First-principles data

Calculations on single Cs atom on freestanding 1H-MoS2 monolayer with two adjacent S column vacancies (four S atoms missing) with rev-vdW-DF2 on r2SCAN+rVV10 geometries (remark: not checked against measurements) yield a through-plane migration barrier across the sheet from the landing site of 5.80 eV.
Calculations on Re (single atom) / free-standing pristine 1L 1T-PtS2 with rev-vdW-DF2 on r2SCAN+rVV10 geometries (remark: not checked against measurements; assumes that the spin changes freely) yield a through-plane migration barrier across the sheet from the landing site of 1.36 eV and a penetration barrier through the sheet from the most stable site of 1.61 eV.
With rev-vdW-DF2 on r2SCAN+rVV10 geometries, we obtain for one Ta atom on free-standing monolayer 1T-ZrS2 with two S vacancies, one in each face and as close as they can be (remark: not checked against measurements; the empty opening is metastable; a trap on the path costs more to leave) a through-plane migration barrier across the sheet from the landing site of 1.26 eV.
With rev-vdW-DF2 on r2SCAN+rVV10 geometries, we obtain for single Ga atom on free-standing graphene with a C monovacancy (remark: not checked against measurements; leaving the opening costs more) a through-plane migration barrier across the sheet from the landing site of 1.69 eV.
Calculations on one N atom on free-standing monolayer h-BN with a single N vacancy (the relaxed defect's two sides differ, and one is called the upper) with r2SCAN+rVV10 (remark: r2SCAN+rVV10 missed the one such barrier measured; the atom falls into the opening, which then holds it; leaving the opening costs more; changing places with one of the sheet's atoms may be far easier) yield a barrier to pass through the sheet from where it lands (from above) of 0.00 eV and a barrier to pass through the sheet from where it lands (from below) of 0.00 eV.
Calculations on 1H-WS2 monolayer, free-standing, with one top-side S point vacancy and one Bi atom with RPBE on r2SCAN+rVV10 geometries (remark: not checked against measurements) yield a crossing barrier from the upper face to the lower face, with the landed adatom as initial state of 9.36 eV and a penetration barrier from below, relative to the landing site of 7.56 eV.
Calculations on one Cs atom on free-standing pristine monolayer 1H-WSe2 with RPBE on r2SCAN+rVV10 geometries (remark: not checked against measurements) yield a through-plane migration barrier across the sheet from the landing site of 11.78 eV.
With RPBE on r2SCAN+rVV10 geometries, we obtain for one Ti atom on free-standing pristine monolayer GaS (remark: not checked against measurements; a trap on the path costs more to leave; the highest hop lies on one face, not in the crossing) a through-plane migration barrier across the sheet from the landing site of 0.01 eV.